Simulation summary

1. Eu5Pb3 (space group I4/mcm), (110) surface, ending in 2 Eu over Pb: r2SCAN work function 2.9 eV